DFT results

Formula, Symmetry, Theory, Result
KVCl4, "I4_1/amd, #141", r2SCAN+U+rVV10, "electrons per atom (filled shells, K 3p) 6.0; band centre from the valence band top (filled shells, K 3p) -12.45 eV; electrons per atom (filled shells, V 3d) 3.4; band centre from the valence band top (filled shells, V 3d) -2.15 eV; electrons per atom (filled shells, Cl 3p) 5.5; band centre from the valence band top (filled shells, Cl 3p) -2.73 eV"
TiAg3Au12, "P4/mmm, #123", r²SCAN, "electrons per atom (filled shells, Ti 3d) 2.9; band centre from the Fermi level (filled shells, Ti 3d) -2.03 eV; electrons per atom (filled shells, Ag 4d) 9.9; band centre from the Fermi level (filled shells, Ag 4d) -4.54 eV; electrons per atom (filled shells, Au 5d) 9.7; band centre from the Fermi level (filled shells, Au 5d) -4.44 eV"